DFT results

TiCrB (#189), no spin / r2SCAN / bulk modulus 230 GPa
RaAg2GeS4 (I-42m) / r2SCAN / volume per atom 24 A^3/atom
RbCoO2 (Pbca) / r2SCAN+U / volume per atom 16 A^3/atom
Cs2MgHgF6 (Fm-3m) / PBEsol, quasi-harmonic to first order / average linear thermal expansion coefficient at 300 K (PBEsol) 20.6 ppm/K / average Grüneisen parameter at 300 K (PBEsol) 1.64 / αV BT (300 K, PBEsol) 3.76 MPa/K
Ca2NiGe2 (#15), no spin / r2SCAN / volume per atom 21 A^3/atom
K3CuO3 (P63/m) / r2SCAN / formation enthalpy -1.2 eV/atom
ErPdPt2 (#123) / r2SCAN / ρ_calc 16.39 g/cm³ / energy above the lowest-energy combination of other phases -4 meV atom⁻¹ / DOS at the Fermi level 0.68 per eV per atom
orthorhombic black elemental phosphorus / PBE / formation enthalpy 0.0 eV/atom; vs measured: P (red, triclinic): formation enthalpy = -17.6 kJ/mol (298 K)
Ti2B2C (#194) / PBE / elastic shear modulus 223.6 GPa / Young modulus 515 GPa
La(CN2)Br (P21/m) / r2SCAN / volume per atom 17 A^3/atom
Ba3Ho4O9 (#155), gap: HSE06, wavelength: 589, thickness: 500 / PBEsol with independent particles and HSE06's gap, at long wavelengths / independent-particle refractive index in the long-wavelength limit 1.99 / static birefringence Δn (IPA) 0.026
MgAuIn (#189) / PBE / ρ_calc 8.90 g/cm³ / energy above the lowest-energy combination of other phases 30 meV atom⁻¹ / cohesive energy 2.66 eV/atom / DOS at the Fermi level 0.33 per eV per atom
Cs6Fe2O5 (#12) / r2SCAN / magnetic moment per atom 0.0 Bohr magnetons per atom
lithium orthoantimonate (Li3SbO4) (#13) / r2SCAN / magnetic moment per atom 0.0 Bohr magnetons per atom
Pd2AgGa (P4/mmm), compare: mixture / RPBE / DFT-RPBE band gap energy Eg 0.00 eV
Ba2CdBi2 (#72) / r2SCAN+rVV10 / ρ_calc 6.80 g/cm³ / energy above the lowest-energy combination of other phases 5 meV atom⁻¹ / cohesive energy 3.12 eV/atom